Calculated properties

Y2AsS (space group R-3m), elements: As and S by r2SCAN => lowest As–S antisite pair formation energy 0.01 eV